When the reaction IrCp(CO)2* → IrCp(CO)* + CO* on Ir(111) precovered with 1.2 (Cp) per nm² (1.61 nm² surface supercell) is calculated with r²SCAN+rVV10//rev-vdW-DF2 (remark: the same calculation in rev-vdW-DF2 missed its lab check on clean surfaces' barriers; an adsorbate's ring lies on the surface, and has nearly left its metal), the activation barrier relative to the adsorbed reactant is 0.41 eV.

When the reaction chd* → cyclo[CH2CHCHCHCHCH]* + H* on Ru(0001) precovered with 1.3 dmbd per nm² (1.59 nm² cell, chd: 1,3-cyclohexadiene, dmbd: 2,3-dimethylbutadiene) is calculated with optB88-vdW//rev-vdW-DF2 (remark: the same calculation in rev-vdW-DF2 missed its lab check on clean surfaces' barriers), the activation barrier relative to the adsorbed reactant is 0.17 eV.

We ran rev-vdW-DF2 on SiH2Cl2* dissociation to SiH2Cl* + Cl* on the Ni/Si termination of NiSi(111), Cp-precovered at 1.9 nm⁻² (1.54 nm² surface supercell) (remark: this method missed its lab check on clean surfaces' barriers; an adsorbed state may be short-lived; getting through the layer probably has a higher barrier; only an estimate, as no saddle converged) and found that its activation barrier relative to the adsorbed reactant is 0.04 eV.

When dissociation of adsorbed Ni(CH2CHCH2) into Ni(CH2CHCH)* and H* on Al-terminated NiAl(100) is calculated with rev-vdW-DF2 (remark: this method missed its lab check), the activation barrier relative to the adsorbed reactant is 0.85 eV.

We ran r²SCAN+rVV10//rev-vdW-DF2 on the loss of one H atom from adsorbed SiH(CH3)3 to the Mo(110) surface, leaving Si(CH3)3* and H*, at an iodine precoverage of 5.3 atoms per nm² (1.12 nm² surface supercell) (remark: the same calculation in rev-vdW-DF2 missed its lab check on clean surfaces' barriers) and found that its activation barrier relative to the adsorbed reactant is 0.49 eV.

When dissociation of adsorbed CH4 into CH3* and H* on Al-terminated Ni2Al3(10-11) is calculated with optB88-vdW//rev-vdW-DF2 (remark: the same calculation in rev-vdW-DF2 missed its lab check), the activation barrier relative to the adsorbed reactant is 1.13 eV and the transition-state energy referenced to the vapour-phase reactant is 0.97 eV.

We ran RPBE//rev-vdW-DF2 on the reaction Ru(chd)* → Ru* + chd* on Al/Ru-terminated RuAl(110) (chd: 1,3-cyclohexadiene) and found that its activation barrier relative to the adsorbed reactant is 1.22 eV.

We ran RPBE//rev-vdW-DF2 on hydrogen transfer from cyclo[CH2CH2CH2CH2CH2CH2]* to the mixed Si–Ti-terminated C54-TiSi2(131) surface (axes a < b < c), giving cyclo[CH2CH2CH2CH2CH2CH]* + H* and found that its activation barrier relative to the adsorbed reactant is 1.20 eV and its transition-state energy referenced to the vapour-phase reactant is 1.25 eV.